Simulation summary

C at the O position in AgZnPO4 [P2_1, #4] (2a site at x = 0.33, y = 0.47, z = 0.16, in equilibrium with the competing phases the host would decompose into) was studied in r2SCAN with HSE06 band edges, where its formation energy in the +2 charge state with the Fermi level at the valence band maximum equals 6.23 eV, its formation energy in the +1 charge state with the Fermi level at the valence band maximum equals 6.52 eV, its formation energy in the 0 charge state with the Fermi level at the valence band maximum equals 7.76 eV, its formation energy in the -1 charge state with the Fermi level at the valence band maximum equals 10.35 eV and its formation energy in the -2 charge state with the Fermi level at the valence band maximum equals 13.63 eV.

Within r2SCAN with HSE06 band edges, F at the O position in Bi7Ta3O18 [P1, #1] (Wyckoff 1a (0.32, 0.47, 0.93), at the chemical potential limit that most favors the defect) is found to have a formation energy in the +1 charge state with the Fermi level at the valence band maximum of -1.95 eV, a formation energy in the 0 charge state with the Fermi level at the valence band maximum of 1.15 eV and a formation energy in the -1 charge state with the Fermi level at the valence band maximum of 4.31 eV.

Interstitial Pb in cerussite (PbCO3) [Pnma] (in the growth that favours it most) was studied in r2SCAN with HSE06 band edges (remark: further charges may be stable), where its formation energy in the +4 charge state with the Fermi level at the valence band maximum equals -3.34 eV, its formation energy in the +3 charge state with the Fermi level at the valence band maximum equals -2.57 eV, its formation energy in the +2 charge state with the Fermi level at the valence band maximum equals -2.67 eV, its formation energy in the +1 charge state with the Fermi level at the valence band maximum equals 0.70 eV and its formation energy in the 0 charge state with the Fermi level at the valence band maximum equals 3.76 eV.

Within r2SCAN with HSE06 band edges, Li at the Sr position in SrAu2O4 [I4_1/a, #88] (Δμ from equilibrium with the host's decomposition products) (remark: further charges may be stable) is found to have a formation energy in the 0 charge state with the Fermi level at the valence band maximum of 3.39 eV and a formation energy in the -1 charge state with the Fermi level at the valence band maximum of 4.03 eV.